| formula | system | theory | remark | core-level Hf 4f7/2 binding-energy shift (relative to the substrate's own line) [eV] |
|---|---|---|---|---|
| bare, unpassivated (-111) surface of the monoclinic polymorph of HfO2 | surface Hf atom (bonded to 6 O, and to F of the adsorbate; 1.0 Å below the adsorbate-free surface's top heavy atom; one of 3 alike) beside reacted NF3 (split into NO (with O from the slab, with no bond to the surface) and 3 × F (on Hf)), coverage 0.76 × 10¹⁴ cm⁻² | PBEsol ΔSCF on r²SCAN+rVV10 geometries | its lab check passed, but had no case like this; other products may be lower; less sure for a transition metal in a compound | 0.17 |